Calculated properties

## InGaZnO4 with an amorphous structure, O atom (neighbours Zn at 1.96 Å (which has 4 O), Zn at 2.03 Å (4 O), In at 2.19 Å (6 O), In at 2.23 Å (6 O); 2.58 Å from the defect) at an O vacancy (charge +2; the missing O was bonded to 1 Ga and 2 Zn; nearest metals Zn at 2.2 Å, Ga at 2.5 Å, Zn at 2.8 Å, Ga at 3.1 Å and Ga at 3.5 Å), 1 eV line broadening, absolute energy scale set by the measured peak of ZnO
r²SCAN with a full core hole results
remark: not checked against measurements; a learned potential made the glass
peak absorption cross section at the oxygen K edge (1st peak out of 3): 1.36 Mb
maximum cross-section σ_max of O K-edge absorption peak 2 of 3: 0.64 Mb
O K-edge absorption cross section at the 3rd of 3 peaks: 0.62 Mb

## amorphous In-Ga-Zn oxide (In:Ga:Zn = 5:1:3), O atom (neighbours Zn at 1.89 Å (which has 3 O), In at 2.18 Å (5 O), In at 2.27 Å (5 O), In at 2.27 Å (5 O); 2.61 Å from the defect) at an O vacancy (charge +2; the missing O was bonded to 2 In and 2 Zn; nearest metals Zn at 2.3 Å, In at 2.6 Å, Zn at 2.8 Å, In at 2.8 Å and Ga at 3.1 Å), 1 eV broadening, energy scale calibrated to ZnO's measured peak
LAK with a full core hole on r²SCAN geometries results
remark: not checked against measurements; a learned potential made the glass; includes a lasting rearrangement of the glass
peak absorption cross section at the oxygen K edge (1st peak out of 3): 1.23 Mb
maximum cross-section σ_max of O K-edge absorption peak 2 of 3: 0.74 Mb
O K-edge absorption cross section at the 3rd of 3 peaks: 0.47 Mb

## amorphous In-Ga-Zn oxide (In:Ga:Zn = 1:2:1), O atom (neighbours Ga at 1.83 Å (which has 4 O), Ga at 1.86 Å (5 O), In at 2.13 Å (5 O)), defect-free, quenched sample 3, 1 eV broadening, energy scale calibrated to ZnO's measured peak
r²SCAN with half a core hole results
remark: not checked against measurements; a learned potential made the glass
peak absorption cross section at the oxygen K edge (1st peak out of 2): 1.09 Mb
maximum cross-section σ_max of O K-edge absorption peak 2 of 2: 1.21 Mb

## amorphous indium gallium zinc oxide with an atomic ratio of In:Ga:Zn = 2:1:1, O atom (neighbours Ga at 1.91 Å (which has 4 O), Ga at 1.94 Å (4 O), Zn at 2.16 Å (4 O), In at 2.31 Å (5 O)), melt-quench model no. 1, without defects, 1 eV smearing, energy calibration from the experimental ZnO peak position
r²SCAN with a full core hole results
remark: not checked against measurements; a learned potential made the glass
peak absorption cross section at the oxygen K edge (1st peak out of 3): 1.09 Mb
maximum cross-section σ_max of O K-edge absorption peak 2 of 3: 0.85 Mb
O K-edge absorption cross section at the 3rd of 3 peaks: 0.95 Mb

## amorphous indium gallium zinc oxide with an atomic ratio of In:Ga:Zn = 1:3:6, mean spectrum of 8 random O atoms, melt-quench model no. 3, without defects, 1 eV smearing, energy calibration from the experimental ZnO peak position
r²SCAN with half a core hole results
remark: not checked against measurements; a learned potential made the glass
peak absorption cross section at the oxygen K edge (1st peak out of 2): 1.07 Mb
maximum cross-section σ_max of O K-edge absorption peak 2 of 2: 1.07 Mb

## amorphous indium gallium zinc oxide with an atomic ratio of In:Ga:Zn = 4:1:1, O atom (of a hydroxyl; neighbours In at 2.07 Å (which has 5 O), In at 2.16 Å (6 O); H at 0.999 Å; 1.0 Å from the defect) at interstitial H (charge +1; as a hydroxyl; nearest metals In at 2.7 Å, In at 2.8 Å, In at 2.9 Å, In at 3.0 Å and In at 3.1 Å), 1 eV line broadening, absolute energy scale set by the measured peak of ZnO
r²SCAN with half a core hole results
remark: not checked against measurements; a learned potential made the glass; includes a lasting rearrangement of the glass
peak absorption cross section at the oxygen K edge (1st peak out of 3): 0.80 Mb
maximum cross-section σ_max of O K-edge absorption peak 2 of 3: 0.81 Mb
O K-edge absorption cross section at the 3rd of 3 peaks: 1.22 Mb

## amorphous In-Zn oxide (In:Zn = 1:3), O atom (neighbours Zn at 1.94 Å (which has 4 O), Zn at 2.00 Å (4 O), In at 2.12 Å (6 O), In at 2.15 Å (6 O)), defect-free, quenched sample 4, 1 eV broadening, energy scale calibrated to ZnO's measured peak
r²SCAN with a full core hole results
remark: not checked against measurements; a learned potential made the glass
peak absorption cross section at the oxygen K edge (1st peak out of 2): 1.22 Mb
maximum cross-section σ_max of O K-edge absorption peak 2 of 2: 1.00 Mb

## amorphous indium gallium zinc oxide with an atomic ratio of In:Ga:Zn = 2:1:2, O atom (neighbours Zn at 1.93 Å (which has 4 O), Zn at 1.98 Å (4 O), Zn at 2.00 Å (4 O), In at 2.11 Å (5 O); 2.29 Å from the defect) at an O vacancy (charge +2; the missing O was bonded to 1 Ga and 3 Zn; nearest metals Ga at 1.8 Å, Zn at 2.0 Å, Zn at 2.2 Å, Zn at 2.7 Å and In at 3.6 Å), 1 eV line broadening, absolute energy scale set by the measured peak of ZnO
r²SCAN with a full core hole results
remark: not checked against measurements; a learned potential made the glass
peak absorption cross section at the oxygen K edge (1st peak out of 2): 0.72 Mb
maximum cross-section σ_max of O K-edge absorption peak 2 of 2: 1.42 Mb

## amorphous indium gallium zinc oxide with an atomic ratio of In:Ga:Zn = 1:3:2, O atom (neighbours Zn at 1.96 Å (which has 5 O), Zn at 2.05 Å (5 O), Zn at 2.05 Å (5 O), In at 2.11 Å (6 O)), melt-quench model no. 3, without defects, 1 eV smearing, energy calibration from the experimental ZnO peak position
r²SCAN with half a core hole results
remark: not checked against measurements; a learned potential made the glass
peak absorption cross section at the oxygen K edge (1st peak out of 3): 1.18 Mb
maximum cross-section σ_max of O K-edge absorption peak 2 of 3: 0.66 Mb
O K-edge absorption cross section at the 3rd of 3 peaks: 0.94 Mb

## amorphous InGaO_x (In/Ga = 3/1), O atom (neighbours In at 2.17 Å (which has 4 O), In at 2.20 Å (6 O), In at 2.21 Å (5 O), In at 2.42 Å (5 O); 2.63 Å from the defect) at an O vacancy (charge 0; the missing O was bonded to 3 In; nearest metals In at 1.8 Å, In at 2.2 Å, In at 2.3 Å, In at 2.8 Å and Ga at 3.8 Å), 1 eV line broadening, absolute energy scale set by the measured peak of ZnO
r²SCAN with half a core hole results
remark: not checked against measurements; a learned potential made the glass
peak absorption cross section at the oxygen K edge (1st peak out of 4): 1.03 Mb
maximum cross-section σ_max of O K-edge absorption peak 2 of 4: 0.85 Mb
O K-edge absorption cross section at the 3rd of 4 peaks: 0.88 Mb
σ_abs at the 4th of 4 O K-edge maxima: 0.40 Mb

## amorphous indium gallium zinc oxide with an atomic ratio of In:Ga:Zn = 3:1:1, O atom (neighbours Zn at 1.94 Å (which has 4 O), In at 2.07 Å (6 O), In at 2.14 Å (5 O)), melt-quench model no. 1, without defects, 1 eV smearing, energy calibration from the experimental ZnO peak position
r²SCAN with half a core hole results
remark: not checked against measurements; a learned potential made the glass
peak absorption cross section at the oxygen K edge (1st peak out of 3): 1.21 Mb
maximum cross-section σ_max of O K-edge absorption peak 2 of 3: 0.85 Mb
O K-edge absorption cross section at the 3rd of 3 peaks: 0.64 Mb

## amorphous indium gallium zinc oxide with an atomic ratio of In:Ga:Zn = 4:2:3, O atom (neighbours Ga at 1.84 Å (which has 4 O), Ga at 1.84 Å (4 O), Zn at 1.99 Å (4 O)), melt-quench model no. 3, without defects, 1 eV smearing, energy calibration from the experimental ZnO peak position
r²SCAN with half a core hole results
remark: not checked against measurements; a learned potential made the glass
oxygen K-shell absorption cross-section σ at the spectrum's only peak: 1.33 Mb

## amorphous InGaO_x (In/Ga = 1/1), O atom (neighbours Ga at 1.83 Å (which has 4 O), Ga at 1.92 Å (4 O), In at 2.12 Å (5 O); 3.94 Å from the defect) at an O vacancy (charge +2; the missing O was bonded to 1 In and 2 Ga; nearest metals Ga at 1.7 Å, Ga at 1.8 Å, In at 2.1 Å, Ga at 3.0 Å and Ga at 3.2 Å), 1 eV line broadening, absolute energy scale set by the measured peak of ZnO
r²SCAN with half a core hole results
remark: not checked against measurements; a learned potential made the glass
peak absorption cross section at the oxygen K edge (1st peak out of 3): 1.13 Mb
maximum cross-section σ_max of O K-edge absorption peak 2 of 3: 1.17 Mb
O K-edge absorption cross section at the 3rd of 3 peaks: 0.39 Mb

## amorphous InZnO_x (In/Zn = 1/1), O atom (of a hydroxyl; neighbours Zn at 2.13 Å (which has 4 O), In at 2.19 Å (6 O), In at 2.20 Å (6 O); H at 1.010 Å; 1.01 Å from the defect) at interstitial H (charge +1; as a hydroxyl; nearest metals Zn at 2.4 Å, Zn at 2.6 Å, In at 2.6 Å, In at 2.8 Å and In at 3.0 Å), 1 eV line broadening, absolute energy scale set by the measured peak of ZnO
r²SCAN with half a core hole results
remark: not checked against measurements; a learned potential made the glass
peak absorption cross section at the oxygen K edge (1st peak out of 3): 0.68 Mb
maximum cross-section σ_max of O K-edge absorption peak 2 of 3: 0.79 Mb
O K-edge absorption cross section at the 3rd of 3 peaks: 1.49 Mb

## amorphous In-Ga-Zn oxide (In:Ga:Zn = 1:1:2), mean spectrum of 8 random O atoms, defect-free, quenched sample 4, 1 eV broadening, energy scale calibrated to ZnO's measured peak
r²SCAN with a full core hole results
remark: not checked against measurements; a learned potential made the glass
oxygen K-shell absorption cross-section σ at the spectrum's only peak: 1.02 Mb